Q: What does one-shot HSE06 on r2SCAN+rVV10 orbitals and geometries give for a free-standing (0001) film of 7 cation layers cut from wurtzite (P63mc) GaN (2×2 cell, with 3 × (OH⁻ added on the positive face and H⁺ added on the negative face), doped with 1 Al for Ga per 35 Å² cell, dopants in the outermost cation layer at the polarization's negative face) (remark: the same calculation in r2SCAN+rVV10 missed its lab check)?
A: The segregation energy from the film's middle (negative if favorable) is 0.002 eV per Al.

Q: What does PBEsol on r2SCAN+rVV10 geometries give for an M-phase (P21/c) HfO2 (-111) film with 6 layers of metal ions and vacuum on both sides (2 H2O per face per 44 Å² cell, 2 Al_Hf and 1 O vacancy, surface-layer dopants) (remark: the same calculation in r2SCAN+rVV10 missed its lab check; includes a lasting rearrangement of the host)?
A: The segregation energy from the film's middle (negative if favorable) is -1.009 eV per Al.

Q: What does PBEsol on r2SCAN+rVV10 geometries give for a free-standing ZrO2 slab (parent phase: polar orthorhombic Pca21, orientation: (010), cation layers: 6) (Ps ∥ c, clean 2×1 surface supercell, 1 Al_Zr and 1 H_i per 54 Å² cell, placed in cation layer 2) (remark: the same calculation in r2SCAN+rVV10 missed its lab check)?
A: The segregation energy from the film's middle (negative if favorable) is -0.607 eV per Al.

Task: estimate the one-shot HSE06 on r2SCAN+rVV10 orbitals and geometries result for a free-standing (100) film of 6 cation layers cut from β (C2/m) Ga2O3 (indexed on a 12.2 × 3.0 × 5.8 Å cell, 2×1 cell, bare, doped with 1 Al for Ga per 35 Å² cell, dopants in the second cation layer) (remark: the same calculation in r2SCAN+rVV10 missed its lab check).
Answer: segregation energy from the film's middle (negative if favorable) 0.044 eV per Al